Calculated properties

When AgIr$_2$Mg$_6$ (No. 164) is calculated with optB86b-vdW, the calculated E$_g$ is 0.00 eV.
When NiWSe4 (P2/c) (-0.75% uniaxial strain along [100]) is calculated with PBEsol+DMFT, the calculated E$_g$ is 0.00 eV.
When Ba$_2$SO (No. 9) is calculated with PBEsol, the calculated E$_g$ is 2.64 eV.
We ran PBEsol on ordered Hf$_{0.75}$Ti$_{0.25}$P (No. 156) and found that its calculated E$_g$ is 0.00 eV.
We ran r2SCAN on Cd6LaSc (P4/mmm) (+1.6% biaxial strain in the (001) plane, other dimensions held) and found that its calculated E$_g$ is 0.00 eV.
We ran PBEsol on CuNi$_6$Pt (No. 123) and found that its calculated E$_g$ is 0.00 eV.
When potassium hexafluorostannate (K$_2$SnF$_6$) (No. 225) is calculated with SCAN, the calculated E$_g$ is 6.36 eV.
We ran HSE06 on Sc$_4$PbBaO$_8$ (No. 6) and found that its calculated E$_g$ is 4.99 eV.
When cesium uranyl chloride (Cs$_2$UO$_2$Cl$_4$) (No. 12) is calculated with r2SCAN+D4, the calculated E$_g$ is 2.57 eV.
When GeTiSe$_3$ (No. 148) (external pressure of 3 GPa) is calculated with HSE06+D3(BJ) (remark: doubtful: a missing or small moment may come from starting with too little spin, or none), the calculated E$_g$ is 0.00 eV.
We ran DD-r2SCANH on Al$_4$Ga$_4$TeSe$_7$ (No. 156) ((0001) plane strained biaxially by +1.5%) and found that its calculated E$_g$ is 1.84 eV.
When ordered TiCl$_{1.5}$Br$_{1.5}$ (No. 38) is calculated with HSE06+D3(BJ), the calculated E$_g$ is 1.28 eV.